formula; case; theory; remark; result
Si(100)-(2×1):Cl with one Cl on each dimer atom; "etch step (*Ge)SiCl3 + Cl(g) → *Ge• + SiCl4(g) (Cl• breaking the last Si-Ge back bond, from the Si side; once the site has reacted with 2 Cl2; Ge in place of two of the site's Si neighbours), surface area of 1.18 nm² per cell"; HSE06-D3(BJ)//r²SCAN+rVV10 with a CCSD(T) cluster correction; "not checked against measurements; includes the strain of a crowded layer; without the halogen atom's spin-orbit coupling"; adsorption energy of the reactant in the initial state, negative when bound -0.12 eV
amorphous SiO2 with 4.1 OH per nm²; reaction O-H* + AlMe3 → O-AlMe2* + CH4 (first ligand exchange), 1.45 nm² cell; HSE06-D3(BJ)//r²SCAN+rVV10 with a ωB97M-V cluster correction; "not checked against measurements; one patch of a glass that a learned potential made"; "pre-reaction adsorption energy (negative = energetically favorable) -1.11 eV; ΔE from infinitely separated reactants to infinitely separated products -2.46 eV; reaction energy ΔE from non-interacting reactants to adsorbed products, desorption not included -2.57 eV; desorption energy of the gas-phase product 0.11 eV"